* splitting of surface-bound SiH₃OCH(CH₂N(CH₃)₂)(CH₃) into surface-bound SiH₂OCH(CH₂N(CH₃)₂)(CH₃) and one hydrogen adatom on the NiSi(111) face terminated by both nickel and silicon: harmonic transition-state theory on rev-vdW-DF2 (remark: this method missed its lab check on barriers; the saddle has no imaginary mode on a rigid slab; it probably has a faster way to split; DFT didn't follow the whole path) log10 k_fwd (s⁻¹) at 200 °C 3.6, log10 k_fwd (s⁻¹) at 300 °C 5.2, log10 k_fwd (s⁻¹) at 400 °C 6.3, log10 kb (s⁻¹ per site, unit coverages) at 300 °C -3.3, log10 of the reactive sticking coefficient at 300 °C -3.5
* amorphous InGaZnO4, In atom (bonded to 5 O; 3.30 Å from the defect) at an O vacancy holding one H (charge +1; as H on metal; the missing O was bonded to 1 Ga and 2 Zn; nearest metals Zn at 1.9 Å, Zn at 2.1 Å, Ga at 2.1 Å, Zn at 2.8 Å and In at 3.3 Å): HSE06 on r²SCAN geometries (remark: such values missed their lab check, which had only other elements; a learned potential made the glass; includes a lasting rearrangement of the glass) C_Q(¹¹⁵In) -242 MHz
* HfO₂(-111) (monoclinic, fluorinated surface, 18.3 F/nm²), reaction Hf* + F* + HCOOH(g) → Hf(HCOO)* + HF(g) at a top Hf atom (originally bonded to already come out onto the surface, 6.3 Å from its site, and has 6 F), in a rebuilt form of the surface, 1.31 nm² cell: HSE06-D3(BJ)//r²SCAN+rVV10 (remark: not checked against measurements; the surface has many rebuilt forms, and lower ones may exist; the surface is metastable, as it has a lower form) ΔE of ligand uptake -0.06 eV
* nitrogen incorporated in place of oxygen in an amorphous oxide of In, Ga and Zn in the atomic ratio 3:1:1, at an O site originally bonded to Zn at 1.91 Å, In at 2.02 Å, In at 2.03 Å: HISS (remark: a learned potential made the glass; not checked against measurements, and a related check on crystals missed; a single hole may be bound too weakly; one site in one model) effective Hubbard correlation energy U of the defect -0.01 eV
* nitrogen vacancy near the SiO₂/GaN(1-100) interface, 3.4 Å into the GaN from interface 2, at a site bonded to 4 Ga: r²SCAN (remark: one site in one model; the same calculation in HSE06 missed its lab check) trap energy ET − EV for the +3/+1 transition, with respect to the GaN valence band 0.00 eV, trap energy ET − EV for the +1/0 transition, with respect to the GaN valence band 2.28 eV
* Al(CH₃)₂Br/Al₃Sc(111) with mixed Al/Sc termination: rev-vdW-DF2 (remark: some starts fell apart, so it may be short-lived) ZPE change on adsorption 0.01 eV, total net Bader charge summed over the adsorbate atoms -0.40 e, adsorbate-induced work function change, one adsorbate per 1.16 nm² 0.20 eV, highest harmonic wavenumber of the adsorbate 3008 cm-1
* gas-phase reaction AsF3 + NH3 → AsF2(NH2) + HF: transition-state theory on ωB97M-V//PBE0-D3(BJ) (remark: not checked against measurements; the barrier from the reactants' complex may be much higher) log10 k_eff (s⁻¹) per molecule at 100 Pa co-reactant pressure and 200 °C -3.6, log10 k_eff (s⁻¹) per molecule at 100 Pa co-reactant pressure and 300 °C -2.5, log10 k_eff (s⁻¹) per molecule at 100 Pa co-reactant pressure and 400 °C -1.7
* pristine Mo(110), reaction [C4H9S]* + SiH2(NEt2)2 → NEt2* + [C4H9S]SiH2(NEt2) (SiH2(NEt2)2 = bis(diethylamino)silane) at a full inhibitor layer of butanethiol (bound by BuSH → C4H9S* + ½ H2; 5.9 per nm²), 1.54 nm² cell: r²SCAN+rVV10 (remark: not checked against measurements; a structure isn't fully relaxed; from a constrained structure, not a true saddle) TS energy relative to separated reactants 6.87 eV, activation energy from the adsorbed state 7.39 eV
* W(CO)₆ on AlN(0001), top Al atoms three-quarters NH₂-terminated and one-quarter NH₃-terminated, coverage 1.00 per nm², intact: r²SCAN+rVV10 (remark: not checked against measurements; the slab has an unscreened polarization field) adsorbate binding energy Eb (more negative = stronger binding) -0.49 eV
* polar orthorhombic (Pca21) HfO2 with Al on 6.25% of the cation sites and V on 6.25% of the cation sites, stress-free, one quasi-random Hf28Al2V2O64 cell, single domain, axis 1 the long one and 3 along the polarization as counted from fluorite: LDA (remark: not checked against measurements) clamped-film piezoelectric coefficient d33,f along c -4.58 pm/V
* the gas-phase dissociative ionization e⁻ + B(CH2SiMe3)Cl2 → BCl2 + CH2SiMe3⁺ (rearranged) + 2 e⁻: B2GP-PLYP-D3(BJ)//ωB97X-D3(BJ) (remark: not checked against measurements) thermodynamic threshold (T = 0 K) 11.06 eV
* wurtzite GaN [P63mc], Ni on Ga's site, charge 0, spin 3/2, about C3v symmetry, nucleus: Ni with 4 N at 1.94 to 1.95 Å, part of the defect and with the most spin: HSE06 (remark: transition-metal guests' couplings missed their lab check; much of the isotropic part may be the PAW potential's error; the orbital term is left out, and may be large) smallest-magnitude principal value of the ⁶¹Ni hyperfine tensor 61.0 MHz, ⁶¹Ni principal hyperfine coupling constant of intermediate magnitude 61.0 MHz, largest-magnitude eigenvalue of the nickel-61 hyperfine coupling tensor 63.4 MHz, core-polarization component of the isotropic ⁶¹Ni HFCC 60.1 MHz
* gaseous BiPh3, name: triphenylbismuth: ωB97M-V without VV10//ωB97X-D3(BJ) (remark: not checked against measurements) static isotropic electronic polarizability α_iso 38.5 Å^3
* hydroxylated α-quartz SiO₂(0001) with 9.7 geminal silanols per nm², etch step (*O)2Si(OH)2 + HF(g) + NH3(g) → (*O)SiF(OH)2 + *OH + NH3(g) (HF breaking the Si-O back bond, with NH3 as the proton's relay), 1.44 nm² cell: HSE06-D3(BJ)//r²SCAN+rVV10 (remark: not checked against measurements; a better way to the gas may need less) desorption energy of the volatile product 0.55 eV
* gas-phase ion-pair formation e⁻ + SiMe2(OiPr) → SiMe(OiPr)⁺ + CH3⁻ + e⁻: B2GP-PLYP-D3(BJ)//ωB97X-D3(BJ) (remark: not checked against measurements) thermodynamic threshold (T = 0 K) 9.84 eV
* two-atom system of uncharged S and V in free space, lowest electronic state found, spin-unrestricted: scalar-relativistic PBE0 (remark: unlike r2SCAN's) N↑ − N↓ at 0.2 Å separation 1, N↑ − N↓ at 1.1 Å separation 3, N↑ − N↓ at 1.3 Å separation 1, N↑ − N↓ at 1.4 Å separation 1